Simulation summary

Compound & Symmetry & System & Method & Remark & Total magnetic moment per atom [μB/atom] \\
\hline
MnNiCu$_2$ & I$\bar{4}$m2, #119 & - & r2SCAN+rVV10 & - & 1.09 \\
NdSc$_3$O$_8$ & Cm, #8 & - & GAM & - & 0.25 \\
(10$\bar{1}$0) Co$_2$Ag surface & P$\bar{3}$m1, #164 & 9.1 Å thick & DFT (PBEsol) & - & 1.12 \\
MnFe3Co3 & R3m & (11-20) surface, 4.9 Å film & r2SCAN meta-GGA & - & 2.65 \\
Ir3RhCo4 & R3m & (11-20) surface, 6.6 Å film & DFT (PBEsol) & - & 0.89 \\
CoAg$_7$ & Fmmm, #69 & - & DFT (PBEsol) & - & 0.21 \\
(110) RuNbO$_4$ surface & I4$_1$md, #109 & 9.6 Å thick & SOGGA & - & 0.11 \\
(111) Rb$_2$ReCl$_6$ surface & Fm$\bar{3}$m, #225 & 23.0 Å thick & r2SCAN meta-GGA & not the ground state & 0.33 \\
MgMoF$_6$ & C2/m, #12 & two-dimensional structure, 2 monolayers & r2SCAN+D3(BJ) & - & 0.25 \\
(110) VCo$_8$ surface & I4/mmm, #139 & 15.7 Å thick & DFT (PBEsol) & doubtful & 1.13 \\
(100) FePt$_4$ surface & I4/m, #87 & 9.2 Å thick & DFT (PBEsol) & - & 0.80 \\
Mg$_4$Co & C2/c, #15 & - & r2SCAN meta-GGA & - & 0.27 \\
(110) CoNiZnGe surface & F$\bar{4}$3m, #216 & 4.0 Å thick & HSE06 hybrid DFT & - & 0.46 \\
(100) YFe$_2$BSi surface & I4mm, #107 & 3.7 Å thick & r2SCAN meta-GGA & - & 0.85 \\
Fe$_2$PtNi$_5$ & Pbam, #55 & - & EV93 & - & 1.22 \\
TiGaO$_3$ & R3c, #161 & - & LDA (VWN) & - & 0.20 \\
(110) NiBiO$_4$ surface & I4$_1$md, #109 & 7.1 Å thick & HISS & - & 0.17 \\
ordered Mn$_3$Si$_{1.5}$Ge$_{0.5}$ & R3m, #160 & - & r2SCAN meta-GGA & - & 1.56 \\
vanadium(IV) telluride (VTe$_2$) & R3m, #160 & two-dimensional structure, 2 monolayers & rev-vdW-DF2 & - & 0.30 \\
(110) Hf$_2$VZn surface & P4/mmm, #123 & 6.9 Å thick & r2SCAN meta-GGA & - & 0.63 \\
RbMgMnCl$_6$ & C2, #5 & - & r2SCAN+rVV10 & - & 0.44 \\
(100) CrFe$_2$Rh surface & I4/mmm, #139 & 3.6 Å thick & HSE06 hybrid DFT & - & 2.74 \\
HfZrVTe2Se4 & P1 & - & r2SCAN+D3(BJ)-ATM & - & 0.14 \\
(110) La$_2$CoPtGe$_4$ surface & Amm2, #38 & 7.6 Å thick & r2SCAN meta-GGA & doubtful & 0.03 \\
Ni$_8$Sb & I4/mmm, #139 & - & HSE06 hybrid DFT & - & 0.56 \\
(100) trirutile-type nickel tantalate surface & - & 7.1 Å thick & r2SCAN meta-GGA & - & 0.22 \\
BaVSn2F8 & P-1 & (010) surface, 11.0 Å film & r2SCAN meta-GGA & - & 0.25 \\
ErPd2Si2 & I4/mmm & (100) facet, thickness t = 8.2 Å & DFT (PBEsol) & - & 0.50 \\
ytterbium vanadate (YbVO$_4$) & I4$_1$/amd, #141 & (100) facet, 3.5 Å thick & DFT (PBEsol) & 4f moments left out & 0.00 \\
(110) MgCo$_3$Al$_2$ surface & P4/mmm, #123 & 6.1 Å thick & DFT (PBEsol) & - & 0.26 \\
SrEuAu$_2$Zn$_4$Ge$_2$ & Amm2, #38 & - & rev-vdW-DF2+U & - & 0.71 \\
(100) CaCo$_2$B$_2$N surface & I4/mmm, #139 & 5.1 Å thick & DFT (PBEsol) & - & 0.03 \\